crystal, space group, system, method, bond length d of the most stretched Al–Al pair at a shear strain of 0% [Å], bond length d of the most stretched Al–Al pair at a shear strain of 1.4% [Å], bond length d of the most stretched Al–Al pair at a shear strain of 3.5% [Å], bond length d of the most stretched Al–Al pair at a shear strain of 7% [Å], bond length d of the most stretched Al–Al pair at a shear strain of 10.5% [Å], bond length d of the most stretched Al–Al pair at a shear strain of 14% [Å]
Al, Fm-3m, "in shear on (110) along [1-10], other stresses relaxed", r²SCAN, 2.820, 2.830, 2.846, 2.875, 2.907, 2.941